First-principles data

* LaMn₃(IO₃)(SeO₃)₇ (P1): HSE (remark: the magnetic order is undecided) net spin moment 0.08 Bohr magnetons per atom
* BaPa2O6 (P-31m): r²SCAN calculated energy gap 3.66 eV
* YCu₂ScTeSe₃ (Pm): HSE net spin moment 0.00 Bohr magnetons per atom
* V₉SiO₂₅ (P-1): r2SCAN+U bulk modulus B 66 GPa
* Co₂Sn₁₃ (P-1): r²SCAN shear modulus 24 GPa, Young's modulus of elasticity 62 GPa
* LiSr₄BiTe₃ (Pbcm), gap: HSE06, wavelength: 589, thickness: 500: an independent-particle absorption spectrum (r2SCAN, shifted to HSE06's gap) calculated absorption onset offset E_onset − Eg 0.39 eV, real part of the complex refractive index at 589 nm 2.92, birefringence Δn at 589 nm 0.028
* RbTaTeO₆ (P4₁22): HSE formation energy per atom -2.00 eV/atom
* LaLuB2O6 (P21/c): r2SCAN+U, at the excited state's structure energy gap from the Ce³⁺ 5d level up to the bottom of the conduction band 0.97 eV
* TaCo₄Al₃ (I4/mmm), (101)-oriented surface: r²SCAN surface energy γ 2.66 J/m^2
* Ni3Sb (P-4m2): r²SCAN (remark: the magnetic order is undecided) site magnetic moment (max.) 0.36 μB, μ0M 0.00 T, unsigned degree of spin polarisation at EF 0.00 %, magnetic energy difference ΔE = E_other − EFM (lowest-energy other order) -2 meV per magnetic atom
* Sc₂SiTe (R-3m), neutral Te vacancy: r²SCAN total magnetic moment difference (cell with one vacancy minus perfect cell) 0.00 μB
* Cu2GeO3 (Cc): r²SCAN calculated density 5.52 g/cm3, energy relative to competing phases 182 meV per atom, crystal binding energy relative to isolated atoms 4.35 eV/atom
* CsDyCdS₃ (Cmcm): the study of doping limits (r2SCAN+rVV10, against HSE06's band edges) n-type doping limit below the CBM 0.98 eV, lowest Fermi level attainable by p-type doping, referenced to the VBM 0.41 eV, higher of the two doping limits, each measured into the gap from its band edge 0.98 eV
* Ag15Al16Se24S8Br (P1): r2SCANh calculated energy gap 2.51 eV
* W₂MoSe₃S₃ (Cmc2₁): r2SCAN+rVV10 calculated density 7.62 g/cm3, energy relative to competing phases 16 meV per atom, crystal binding energy relative to isolated atoms 5.26 eV/atom
* wurtz-kesterite Cu₂ZnSiSe₄, H interstitial: the study of a defect (r2SCAN, against HSE06's band edges) defect formation energy at mid-gap under the most favorable growth conditions 1.74 eV
* HfN2 (I4/mcm): r²SCAN bulk modulus B 295 GPa
* V₂S₃ (P2₁/m): r²SCAN formation energy per atom -1.22 eV/atom
* Sc₂Ti₁₉Al₃₉ (Pmmm): r²SCAN shear modulus 85 GPa, Young's modulus of elasticity 203 GPa
* NiTi₁₁O₂₄ (Pmmm): r2SCAN+U bulk modulus B 233 GPa
* Ti8N8Te (Cmmm), no spin: r²SCAN volume 12.3 A^3/atom
* Ca₂Mo₃O₈ (P6₃mc): the study of doping limits (r2SCAN, against HSE06's band edges) lowest Fermi level attainable by p-type doping, referenced to the VBM 0.70 eV, n-type doping limit below the CBM 0.25 eV
* Hf₇N (P6₃/mmc), (10-11)-oriented surface: GGA-PBEsol surface energy γ 2.08 J/m^2
* LaRh2P (Cmcm): r²SCAN bulk modulus B 143 GPa